When Ba2TlSbO6 (I4/m) (at a pressure of 4 GPa) is calculated with mBEEF, the volume is 14.6 Å³/atom.
When ordered W0.6Mo0.4C (P-6m2) is calculated with r²SCAN, the electronic density of states near the Fermi level (within about 0.2 eV) is 0.162 states/eV per atom.
When KSbO2 (C2/c) is calculated with AM05, the volume is 19.1 Å³/atom.
When CsRb2AsF6 (R3) is calculated with PBEsol, the bulk elastic modulus is 25 GPa.
We ran PET-OMAD-S (machine-learned potential) on Ga4Al2Sb3P3 (P3m1) and found that its modulus of rigidity (Hill average) is 29.82 GPa, its VRH Young's modulus is 76.78 GPa, its stiffness matrix element C11 is 97.11 GPa, its stiffness matrix element C12 is 43.21 GPa, its stiffness matrix element C13 is 32.88 GPa and its stiffness matrix element C33 is 132.1 GPa.
We ran MACE-MPA-0 (machine-learned potential) on MgTiTa (P4/nmm) (remark: without LO-TO splitting) and found that its highest Γ-point phonon frequency is 219 cm-1.
When magnesium boron nitride (Mg3BN3) (P4/mmm) is calculated with r²SCAN (remark: without LO-TO splitting), the highest Γ-point phonon frequency is 1778 cm-1.
We ran HSE06 on dicobalt boride (Co2B) (C2/m) (remark: doubtful) and found that its E_form is -0.15 eV per atom.
When HfCrSi2C4 (P3m1) is calculated with HSE06, the largest atomic spin magnetic moment is 2.146 μ_B.
We ran rVV10 on Hf2TiS5Se (Cm) (+4.5% [100] uniaxial strain) and found that its lowest q = 0 optical phonon frequency ν_opt (minus sign if imaginary) is -98.45 cm-1.
When MgZn2S3 (I-4m2) (+2.25% shear strain between [001] and [110]) is calculated with r2SCAN0, the calculated E_gap is 4.60 eV.
We ran r²SCAN on ordered NaSbS0.5TeSe0.5 (P1) (remark: without LO-TO splitting) and found that its highest Γ-point phonon frequency is 322 cm-1.